ordered Mg₀.₅Cd₀.₅Te (space group C2/m, No. 12), (010)-oriented surface, 6.3 Å thick film
functional: MS-B86bl
work function Φ: 4.54 eV

TaMo2S6, sheet
functional: DFT (r2SCAN)
work function Φ: 5.97 eV

IrMoTaTi (space group F4̄3m, No. 216), (110)-oriented surface, 6.6 Å thick film
functional: r2SCAN+SOC
work function Φ: 4.63 eV

ordered Mg₀.₈Zn₀.₂Y (space group P4/mmm, No. 123), (101)-oriented surface, 10.8 Å thick film
functional: DFT (r2SCAN)
work function Φ: 3.18 eV

hcp Au (space group P63/mmc), (11-20) surface, 4.3 Å film
functional: DFT-PBEsol
remark: doubtful: the k-mesh, or the interpolation on it, may be too coarse
work function Φ: 5.31 eV
experiment: Au (Fm-3m): work function 5.3 eV (approximate)

Pd₇Ti₃ (space group C2/m, No. 12), (100)-oriented surface, 6.9 Å thick film
functional: DFT (r2SCAN)
work function Φ: 3.58 eV

Al₄PtIr₃ (space group P4/mmm, No. 123), (110)-oriented surface, 4.1 Å thick film
functional: DFT-PBEsol
work function Φ: 5.02 eV

Ni₃Ir (space group P4/mmm, No. 123), (110)-oriented surface, 11.0 Å thick film
functional: r2SCAN+rVV10
work function Φ: 5.16 eV

Zr2PdNi2, (100) film, about 10 Å thick (on the ordered crystal's own axes)
functional: hybrid DFT (HSE06)
work function Φ: 3.72 eV

Al₄CrHf (space group Pmma, No. 51), (001)-oriented surface, 6.6 Å thick film
functional: DFT (r2SCAN)
work function Φ: 4.35 eV

ZrTe, ultrathin sheet
functional: DFT (r2SCAN)
work function Φ: 3.71 eV

Pt₄RhTa₅ (space group P4/mmm, No. 123), (101)-oriented surface, 5.5 Å thick film
functional: DFT (r2SCAN)
work function Φ: 4.66 eV

Hf5Fe4Zn (space group P4/mmm), (110) surface, 8.8 Å film
functional: DFT-PBEsol
work function Φ: 4.34 eV

Hf2TaNbGe2 (space group Immm), (100) surface, 7.6 Å film
functional: HSE03
work function Φ: 4.10 eV

Zn₂IrY₈ (space group C2/m, No. 12), (110)-oriented surface, 14.5 Å thick film
functional: hybrid DFT (HSE06)
work function Φ: 3.06 eV

ordered Hf₀.₅Ti₀.₅PtSe₄, Al dopant on a Pt site (site 1 of 2) in a sheet, substitution level 1/4
functional: DFT (r2SCAN)
work function Φ: 5.87 eV

AuRh₂Hf₂ (space group P4/mbm, No. 127), (100)-oriented surface, 11.0 Å thick film
functional: hybrid DFT (HSE06)
work function Φ: 3.71 eV

MoCS (space group Cmc2₁, No. 36), (010)-oriented surface, 15.1 Å thick film
functional: DFT (LDA)
work function Φ: 5.10 eV

Nb₃Ti₄ (space group I4/mmm, No. 139), (110)-oriented surface, 4.6 Å thick film
functional: HISS
work function Φ: 4.43 eV

MoW₂N₃ (space group P6̄m2, No. 187), (112̄0)-oriented surface, 4.3 Å thick film
functional: DFT-PBEsol
work function Φ: 4.39 eV

Au₄Nb (space group I4/mmm, No. 139), (001)-oriented surface, 10.2 Å thick film
functional: DFT-PBEsol
work function Φ: 5.13 eV

GaAg₂Sr₂ (space group C2/c, No. 15), (010)-oriented surface, 12.1 Å thick film
functional: optB88-vdW
work function Φ: 2.10 eV

InAg₄ (space group R3̄m, No. 166), (101̄1)-oriented surface, 5.1 Å thick film
functional: r2SCAN+D3(BJ)
work function Φ: 4.13 eV

Sb₃Se₄, ultrathin sheet
functional: DFT-PBEsol
remark: doubtful
work function Φ: 4.58 eV